WC run on Cd3Mg2Te5 (#119), +1.6% [100] uniaxial strain finished: energy relative to the unstrained cell = 0.936 meV/atom, uniaxial stress, positive in tension = 0.539 GPa
HSE06 run on B2 MgAu (#221), +1.5% (001) biaxial strain (remark: doubtful: the k-mesh, or the interpolation on it, may be too coarse) finished: energy relative to the unstrained cell = 2.938 meV/atom, mean in-plane stress, positive in tension = 2.015 GPa
PBEsol run on Al3InSb2As2 (#8), +1.6% (010) biaxial strain, out-of-plane dimension fixed finished: energy relative to the unstrained cell = 5.668 meV/atom, mean in-plane stress, positive in tension = 2.038 GPa
r2SCAN run on SnSi2Ge3 (#119), -2% [001] uniaxial strain finished: energy relative to the unstrained cell = 3.014 meV/atom, uniaxial stress, positive in tension = -1.960 GPa
LDA run on graphite (C) (#194), strained +1.2% in shear between [11-20] and [0001] finished: energy relative to the unstrained cell = 0.019 meV/atom, shear stress = 0.059 GPa
PBEsol run on In2Al2PAsSb2 (#42), -2% [100] uniaxial strain finished: energy relative to the unstrained cell = 2.814 meV/atom, uniaxial stress, positive in tension = -1.643 GPa
r²SCAN+D3(BJ)+SOC run on brownmillerite In2Sr2O5, -0.8% [100] uniaxial strain finished: energy relative to the unstrained cell = 0.324 meV/atom, uniaxial stress, positive in tension = -0.841 GPa
PET-MAD-S 1.6 (machine-learned potential) run on Ga3In2P2As3 (#44), -1% (001) biaxial strain finished: energy relative to the unstrained cell = 1.366 meV/atom, mean in-plane stress, positive in tension = -0.956 GPa
optB88-vdW run on RhCdTlCl6 (#149), +1% (10-10) biaxial strain, out-of-plane dimension fixed finished: energy relative to the unstrained cell = 1.021 meV/atom, mean in-plane stress, positive in tension = 0.473 GPa
vdW-DF2 run on kesterite SnZnCu2S4, under uniaxial strain of -4.5% in the [001] direction, other dimensions fixed finished: energy relative to the unstrained cell = 11.41 meV/atom, uniaxial stress, positive in tension = -3.606 GPa
rev-vdW-DF2 run on r-BN (#160), -1% (0001) biaxial strain finished: energy relative to the unstrained cell = 6.177 meV/atom, mean in-plane stress, positive in tension = -11.32 GPa
BLYP run on alpha-Ga2O3, -2.4% (10-10) biaxial strain finished: energy relative to the unstrained cell = 11.54 meV/atom, mean in-plane stress, positive in tension = -7.565 GPa
CHGNet 0.3.0 (machine-learned potential) run on SiO2 (#5), +1.5% [100] uniaxial strain finished: energy relative to the unstrained cell = 0.670 meV/atom, uniaxial stress, positive in tension = 0.836 GPa
LDA run on CaTiF6 (Fm-3m), +2% uniaxial strain along [110], other dimensions held finished: energy relative to the unstrained cell = 1.543 meV/atom, uniaxial stress, positive in tension = 2.101 GPa
SevenNet-0 (machine-learned potential) run on In6P4SbAs (Cm), +1.5% biaxial strain in the (010) plane finished: energy relative to the unstrained cell = 3.135 meV/atom, mean in-plane stress, positive in tension = 1.167 GPa
r2SCAN run on ZnMg4S2Se3 (#44), +0.75% (001) biaxial strain finished: energy relative to the unstrained cell = 0.460 meV/atom, mean in-plane stress, positive in tension = 0.404 GPa
r2SCAN run on AlCuSTe (#9), +2% (001) biaxial strain finished: energy relative to the unstrained cell = 4.335 meV/atom, mean in-plane stress, positive in tension = 1.516 GPa
PET-OMat-S+D3(BJ) (machine-learned potential) run on Pb2NaKBr6 (#146), under uniaxial strain of +2.4% in the [1-100] direction, other dimensions fixed finished: energy relative to the unstrained cell = 1.759 meV/atom, uniaxial stress, positive in tension = 0.656 GPa
PBEsol run on Ga2ZnSeSTe2 (#1), -1% (100) biaxial strain finished: energy relative to the unstrained cell = 1.199 meV/atom, mean in-plane stress, positive in tension = -0.754 GPa
r2SCAN run on InSc3Cd2O8 (#166), -1.2% (0001) biaxial strain finished: energy relative to the unstrained cell = 3.253 meV/atom, mean in-plane stress, positive in tension = -3.314 GPa
HSE06+D3(BJ) run on Sn2ZrSe4Te2 (#156), +1.5% (0001) biaxial strain, out-of-plane dimension fixed finished: energy relative to the unstrained cell = 4.210 meV/atom, mean in-plane stress, positive in tension = 1.784 GPa
r2SCAN run on CaBa3Te4 (#65), +2% (001) biaxial strain, out-of-plane dimension fixed finished: energy relative to the unstrained cell = 7.501 meV/atom, mean in-plane stress, positive in tension = 1.395 GPa
PET-OMAD-S (machine-learned potential) run on wurtzite ZnS (P63mc), -0.8% uniaxial strain along [11-20] finished: energy relative to the unstrained cell = 0.373 meV/atom, uniaxial stress, positive in tension = -0.789 GPa
MS0 run on GaAlB3N5 (R3m), +1.5% biaxial strain in the (0001) plane finished: energy relative to the unstrained cell = 5.692 meV/atom, mean in-plane stress, positive in tension = 8.741 GPa